First-principles data

[DFT-LDA] (100)-oriented TiW surface [Cmmm], 7.8 Å thin film: work function Φ = 4.0 eV
[GGA-PBE] (110)-oriented beta-CoAl surface, 6.0 Å thin film: work function Φ = 4.8 eV
[GGA-PBE] (110)-oriented CsCl-type ScRu surface, 18.2 Å thin film: work function Φ = 4.1 eV
[DFT-LDA] (010)-oriented W3Mo surface [Cmmm], 4.4 Å thin film: work function Φ = 4.8 eV
[GGA-PBEsol] (010)-oriented Nb3CN2 surface [Amm2], 18.3 Å thin film: work function Φ = 4.2 eV
[GGA-PBE] Hf2WTiC4 [C2/m], (010) surface, 7.9 Å film: work function Φ = 3.6 eV
[GGA-PBEsol] PaC2, (001)-oriented slab, ≈9-Å-thick layer: work function Φ = 4.5 eV
[DFT-LDA] (111)-oriented NaTl-type LiZn surface, 10.5 Å thin film: work function Φ = 2.9 eV
[revPBE] (110)-oriented CuSn4 surface [Ccce], 5.6 Å thin film: work function Φ = 4.1 eV
[GGA-PBEsol] (100)-oriented Tl2NiSnTe4 surface [I-42m], 4.2 Å thin film: work function Φ = 4.6 eV
[r2SCAN meta-GGA] HfSn2Te5Se, two-dimensional (2D) nanosheet (remark: doubtful): work function Φ = 5.5 eV
[DFT-LDA] (11-20)-oriented AlCu surface [R-3m], 9.6 Å thin film: work function Φ = 4.3 eV
[GGA-PBEsol] PtSe2, Sb replacing Se (Sb_Se) in a sheet, x_Sb = 4.17% (remark: doubtful): work function Φ = 5.5 eV
[GGA-PBE] Pd2GeSi [Pmn21], (100) surface, 6.9 Å film: work function Φ = 4.5 eV
[GGA-PBE] (11-20)-oriented KNbS2 surface [P63/mmc], 5.1 Å thin film: work function Φ = 2.8 eV
[RPBE] Ti4CN [I-4m2], (100) surface, 8.3 Å film: work function Φ = 3.3 eV
[GGA-PBE] (010)-oriented CoCuSi2 surface [Pmn21], 10.4 Å thin film: work function Φ = 4.7 eV
[GGA-PBE] (110)-oriented PbGe surface [F-43m], 9.1 Å thin film: work function Φ = 4.3 eV
[GGA-PBEsol] (0001)-oriented Fe2Mn surface [P-3m1], 6.0 Å thin film (remark: not the ground state; doubtful): work function Φ = 5.1 eV
[DFT-LDA] MnBi [P63/mmc], (11-20) surface, 8.4 Å film: work function Φ = 4.4 eV
[rev-vdW-DF2] HfB2, (11-20)-oriented slab, approximately 8 Å thick, with Lu on the outermost Hf sites: work function Φ = 3.5 eV
[RPBE] GaTe, neutral Ga-on-Te antisite in a sheet, 36-atom cell (remark: doubtful): work function Φ = 4.7 eV
[GGA-PBEsol] Zr2Ir [I4/mcm], (101) surface, 4.3 Å film: work function Φ = 3.7 eV
[GGA-PBE] ZnIn2 [I4/mcm], (101) surface, 10.5 Å film: work function Φ = 3.9 eV